Calculated properties

* gas-phase reaction S(OtBu)2 → S(OtBu) + OtBu: PBE0-D3(BJ) r(S-O), leaving ligand, reactant geometry 1.627 angstrom, total WMBO to the leaving ligand 0.91, relaxed force constant of the bond that breaks 398 N/m, QTAIM charge of the leaving ligand in the reactant -0.57 e, electronic dissociation energy to frozen fragments 277 kJ/mol